Calculated properties

* amorphous organosilicate dielectric (SiCOH) averaging 0.33 methyl groups per silicon atom (simulated as Si<sub>30</sub>C<sub>10</sub>O<sub>55</sub>H<sub>30</sub>), reaction Si-O + HBr → Si-Br + H-O of one molecule with one Si-O bond, at one 1.63 Å bond in a bridge with Si–O–Si angle 151°, chosen for an energetically low product, nearest neighbours 3 O and 1 C for the attacked Si and 2 Si for the leaving O: r²SCAN on r²SCAN+rVV10 geometries (remark: not checked against measurements; the glass is a bond-switching model) E(pre-reaction complex) − E(empty glass) − E(free molecule) 0.35 eV